Simulation summary

## InGaAl₂N₄ (P4̄m2)
HSEsol results
calculated energy band gap: 2.77 eV

## CaPb₅SnGeO₂ (Amm2)
r²SCAN results
calculated energy band gap: 0.00 eV

## Cr₃Hf₂ZrN₆ (Amm2), P = 12 GPa
rSCAN results
calculated energy band gap: 0.00 eV

## Ga2SeS (P3m1), +2% uniaxial strain along [1-100], other dimensions held
HSE06@PBE results
calculated energy band gap: 1.66 eV

## HgZnS₂ (P2), under uniaxial strain of +2.4% in the [001] direction
GGA-PBE results
calculated energy band gap: 0.52 eV

## BiPSe4 (Cmcm)
DFT-LDA results
calculated energy band gap: 0.16 eV

## CdZnGe₄O₁₀ (Amm2), -2.4% biaxial strain in (001), no Poisson relaxation
DFT-LDA results
calculated energy band gap: 1.39 eV

## BaPbZr2O6 (Pmm2), +3% biaxial strain in the (001) plane
DFT-LDA results
calculated energy band gap: 3.02 eV

## cubic lead titanium oxide (Pm3̄m), P = 8 GPa
GGA-PBE results
calculated energy band gap: 1.61 eV

## TlGaSeTe (C2), +3.38% shear strain between [100] and [010]
GLLB-SC results
remark: doubtful: the k-points may have missed a band edge, or a crossing of bands
calculated energy band gap: 0.45 eV

## Sc4Y3N7 (C2/m)
HSE results
calculated energy band gap: 1.00 eV

## ScAlO₃ (scandium orthoaluminate) (I4/mcm), P = 3 GPa
PBE+rVV10L results
calculated energy band gap: 2.74 eV

## Ga3As2Sb (I-4m2)
GGA-PBE results
calculated energy band gap: 0.00 eV

## K₂PbSnBr₆ (P4/mmm), P = 1 GPa
LAK results
calculated energy band gap: 1.28 eV

## Gd₂O₃ (gadolinium(III) oxide) (P4̄m2)
WC results
calculated energy band gap: 1.21 eV
experimental value: Gd2O3 (Ia-3): band gap 5.3 eV (approximate)

## CuAu-type InGaP₂
HSE06@PBE results
calculated energy band gap: 1.75 eV
experimental value: In0.5Ga0.5P (alloy): band gap 1.99 eV (13 K, direct)